Calculated properties

Formula, Symmetry, Case, Functional, Remark, Result
BaSeI, Immm, -, PBEsol, doubtful, hole mass (harmonic mean over directions) 1.876 m_e
SiSn, P6_3mc, at 1 GPa, PBEsol+SOC, doubtful: the gap is so narrow that the bands may be crossed or inverted, calculated band gap 0.06 eV
Li2ThPbSe4, P2/m, -, PBEsol, -, static dielectric constant 29.8
NaCuInGaTe4, I-4, on the lattice of AgCuInGaTe4, r2SCAN, -, lowest optical phonon at the zone centre (negative if imaginary) 27.24 cm⁻¹